DFT results

MS1 run on tetragonal Nb₃HfCN₃ (P4mm, #99) finished: density of states N(E) averaged over approximately EF ± 0.2 eV = 0.409 states/eV per atom
r²SCAN run on SnCuGe (F-43m) finished: D_calc = 7.223 g/cm3, average nearest-neighbour interatomic distance = 2.670 angstrom, lattice parameter along the a axis = 6.166 angstrom, average Cu-site bond length (8 nearest neighbors) = 2.670 angstrom
r²SCAN run on tetragonal ZnTiN₂ (I-42d, #122), biaxial ε∥ = +1.5%, (001) plane finished: strain perpendicular to the (001) plane = -1.937 %
PBEsol+D3(BJ) run on tetragonal SrAl₂S₄ (I422, #97) (remark: without LO-TO splitting) finished: highest Γ-point phonon frequency = 522 cm-1
r²SCAN run on cubic BeO₂ (Pa-3, #205), biaxial ε∥ = +2%, (001) plane finished: low-frequency dielectric constant = 20.7
r²SCAN run on Co4Al3Ge (P4/mmm), -3% biaxial strain in the (001) plane (remark: doubtful; without LO-TO splitting) finished: highest Γ-point phonon frequency = 392 cm-1
PBEsol run on cubic IrCu (Pm-3m, #221) finished: K0 = 272 GPa
evGW0@r²SCAN run on monoclinic ordered SrZn₁.₅Cd₀.₅O₃ (C2, #5) finished: theoretical direct gap Eg,dir = 2.618 eV
WC run on tetragonal La₃Ga₂ (I4/mmm, #139), biaxial ε∥ = +1.5%, (001) plane finished: average volume per atom = 27.6 Å^3/atom
HSE06+BSE run on InBiCl6 (P312) finished: exciton binding energy (lowest direct state) = 1.180 eV, EX (lowest bright state) = 3.875 eV, BSE refractive index at 589 nm = 2.073
SOGGA run on tetragonal CaPd₂Ag₄ (I4/mmm, #139) finished: E_form = -0.19 eV atom⁻¹
r²SCAN run on cubic ordered Mg₀.₇₅Hg₀.₂₅Te (P-43m, #215), uniaxially strained by +3% along [001] finished: average volume per atom = 34.4 Å^3/atom
r²SCAN+D3(BJ) run on monoclinic BiSb₃STe₅ (Pm, #6) finished: electron effective mass m* = 0.11 m_e
PBEsol+SOC run on orthorhombic CrNiIrPt (Pmmm, #47) finished: total magnetic moment per atom = 0.43 μB/atom
HSE06 run on cubic MnZrF6 (Fm-3m), -1% biaxial strain in the (001) plane finished: average volume per atom = 17.3 Å^3/atom
r²SCAN run on Ge2SiN4 (Imma), -2.25% biaxial strain in the (001) plane, other dimensions held finished: theoretical band-gap energy = 2.98 eV